{"formula": "rhombohedral KO2Pm", "sg": "R-3m", "xc": "r2SCAN", "mean electron effective mass [m_e]": 0.70}
{"formula": "Rb3LiPu2O6", "sg": "C2/m", "xc": "r2SCAN", "mean electron effective mass [m_e]": 13.00}
{"formula": "orthorhombic Au3O2Rb5", "sg": "Pbam", "xc": "r2SCAN+rVV10", "electrons per atom (filled shells, Rb 4p)": 6.0, "band centre from the valence band top (filled shells, Rb 4p) [eV]": -11.31, "electrons per atom (filled shells, Au 5d)": 9.8, "band centre from the valence band top (filled shells, Au 5d) [eV]": -3.19, "electrons per atom (filled shells, O 2p)": 5.3, "band centre from the valence band top (filled shells, O 2p) [eV]": -1.69}
{"formula": "tetragonal Ni2ScZn", "sg": "I4/mmm", "xc": "r2SCAN", "field gradient's asymmetry (Zn)": 0.00, "quadrupole coupling size (Zn) [MHz]": 0.407, "highest NQR line (Zn) [MHz]": 0.122}
{"formula": "La2Pt4In3", "sg": "Cmce", "xc": "r2SCAN", "unscreened plasma energy of free electrons [eV]": 3.05, "least unscreened plasma energy over polarisations [eV]": 2.86, "lowest plasmon [eV]": 12.32, "plasmonic quality −ε1/ε2 at 633 nm": 0.15, "sunlight absorbed by an opaque piece [%]": 42, "daylight through a 10 nm film [%]": 30}
{"formula": "orthorhombic AgBaS3Y", "sg": "Cmcm", "xc": "r2SCAN+SOC", "valence spin splitting [meV]": 0.00, "valence spin splitting coefficient α [eV Å]": 0.00, "conduction spin splitting [meV]": 0.00, "conduction spin splitting coefficient α [eV Å]": 0.00}
{"formula": "monoclinic ZnB2O4 (zinc metaborate)", "sg": "C2/c", "xc": "r2SCAN", "electrons per atom (filled shells, Zn 3d)": 10, "band centre from the valence band top (filled shells, Zn 3d) [eV]": -4.25, "electrons per atom (filled shells, B 2p)": 1.0, "band centre from the valence band top (filled shells, B 2p) [eV]": -5.67, "electrons per atom (filled shells, O 2p)": 5.0, "band centre from the valence band top (filled shells, O 2p) [eV]": -3.61}
{"formula": "tetragonal Rh5Si2SnY2", "sg": "P4/mbm", "xc": "r2SCAN", "states at Fermi level with spin-orbit coupling [per eV per atom]": 0.44}
{"formula": "tetragonal Ge2IrPdSr", "sg": "P4/nmm", "xc": "r2SCAN", "formation energy [eV/atom]": -0.69}
{"formula": "hexagonal FeGeMn", "sg": "P-62m", "xc": "r2SCAN", "electrons per atom (filled shells, Mn 3d)": 5.8, "band centre from the Fermi level (filled shells, Mn 3d) [eV]": -2.54, "electrons per atom (filled shells, Fe 3d)": 6.9, "band centre from the Fermi level (filled shells, Fe 3d) [eV]": -2.14, "electrons per atom (filled shells, Ge 4s)": 1.5, "band centre from the Fermi level (filled shells, Ge 4s) [eV]": -9.75}
{"formula": "monoclinic CeLi3Sc2Te6", "sg": "C2/m", "xc": "r2SCAN+rVV10", "mean Bader charge (Li) [e]": 0.90, "mean Bader charge (Ce) [e]": 1.67, "mean Bader charge (Sc) [e]": 1.71, "mean Bader charge (Te) [e]": -1.30}
{"formula": "trigonal Ag4Mg2Sc3", "sg": "P-3m1", "xc": "r2SCAN", "absorption of a small sphere in water (400 to 700 nm) [μm²/μm³]": 26, "absorption of a small sphere in water (700 to 1350 nm) [μm²/μm³]": 6.0}
{"formula": "La2SeS2", "sg": "P-3m1", "xc": "r2SCAN+rVV10", "electrons per atom (filled shells, La 5d)": 1.7, "electrons per atom (filled shells, La 4f)": 0.2, "band centre from the valence band top (filled shells, La 4f) [eV]": -1.27, "electrons per atom (filled shells, Se 4p)": 4.8, "band centre from the valence band top (filled shells, Se 4p) [eV]": -1.53, "electrons per atom (filled shells, S 3p)": 4.7}
{"formula": "triclinic Mo6NiSe8", "sg": "P1", "xc": "r2SCAN", "plasma frequency [eV]": 0.59, "rms Fermi velocity [×10⁵ m/s]": 1.51, "resistivity times mean free path [×10⁻¹⁶ Ω m²]": 231, "lowest plasma frequency [eV]": 0.42, "highest plasma frequency [eV]": 0.76, "resistivity times mean free path along best axis [×10⁻¹⁶ Ω m²]": 149}
{"formula": "Ti4InC2Bi", "sg": "P-6m2", "xc": "r2SCAN", "interband ε2 (3 eV)": 13, "interband ε2 (5 eV)": 12}
{"formula": "antifluorite disodium sulfide", "xc": "HSE06", "calculated least direct gap [eV]": 3.53, "calculated band gap with spin-orbit coupling [eV]": 3.51}
{"formula": "trigonal F9Ni2PbRb3", "sg": "P-3m1", "xc": "HSE06", "sizes of the largest moments within atomic spheres (Ni) [μB]": 1.75}
{"formula": "triclinic C12H14CuF3O2", "sg": "P-1", "xc": "r2SCAN+rVV10", "electrons per atom (filled shells, Cu 3d)": 9.5, "band centre from the valence band top (filled shells, Cu 3d) [eV]": -1.41, "electrons per atom (filled shells, H 1s)": 0.7, "band centre from the valence band top (filled shells, H 1s) [eV]": -5.31, "electrons per atom (filled shells, C 2p)": 2.7, "band centre from the valence band top (filled shells, C 2p) [eV]": -5.06}
{"formula": "triclinic C11H20PPd", "sg": "P-1", "xc": "r2SCAN+rVV10", "electron density of states mass [m_e]": 4.7, "effective density of conduction states at 300 K [per cm³]": 2.6e+20, "distance to the next conduction band [eV]": 1.09, "hole mass [m_e]": 14, "hole density of states mass [m_e]": 9.0, "effective density of valence states at 300 K [per cm³]": 6.8e+20}
{"formula": "Na2LaAcS4", "sg": "P2/m", "xc": "r2SCAN+rVV10", "electrons per atom (filled shells, La 5d)": 1.7, "electrons per atom (filled shells, La 4f)": 0.2, "band centre from the valence band top (filled shells, La 4f) [eV]": -0.64, "electrons per atom (filled shells, Ac 6d)": 1.8, "electrons per atom (filled shells, Ac 5f)": 0.5, "band centre from the valence band top (filled shells, Ac 5f) [eV]": -1.83}
{"formula": "monoclinic GaNi2SSe2", "sg": "Cc", "xc": "r2SCAN", "states at the Fermi level [per eV per atom]": 0.096}
{"formula": "triclinic Ac2MnNpO8", "sg": "P-1", "xc": "HSE06", "calculated least direct gap [eV]": 2.43, "calculated band gap with spin-orbit coupling [eV]": 2.33}
{"formula": "orthorhombic CaF8Mg2Zn", "sg": "Cmmm", "xc": "r2SCAN", "calculated band gap [eV]": 6.48}
{"formula": "tetragonal AlPdSc2", "sg": "P4/mmm", "xc": "r2SCAN", "unscreened plasma energy of free electrons [eV]": 3.97, "least unscreened plasma energy over polarisations [eV]": 3.58, "lowest plasmon [eV]": 13.42, "plasmonic quality −ε1/ε2 at 633 nm": 0.09, "sunlight absorbed by an opaque piece [%]": 45, "daylight through a 10 nm film [%]": 32}